Calculated properties

When ordered Sn0.5Si0.125Ge0.375 [Cm, no. 8] is calculated with SOGGA (remark: without LO-TO splitting), the highest optical phonon frequency at Γ is 356 cm-1.
When Pt5Au [P4/mmm, no. 123] is calculated with TPSS (remark: doubtful: it includes the strain energy of another functional's geometry), the formation enthalpy is 0.0 eV atom⁻¹.
We ran r2SCAN meta-GGA on Pb2CdSn2S5 [R-3m, no. 166] (-0.75% biaxial strain parallel to (0001)) and found that its softest optical mode frequency at q = 0 (negative if unstable) is 29.16 cm-1.
When InAl2GaBAs5 [Cm, no. 8] ((001) biaxial strain, ε∥ = +3%, ε⊥ = 0) is calculated with MACE-MPA-0 (machine-learned potential), the energy relative to the unstrained structure is 17.91 meV atom⁻¹ and the average in-plane stress (σxx + σyy)/2 (tensile > 0) is 3.946 GPa.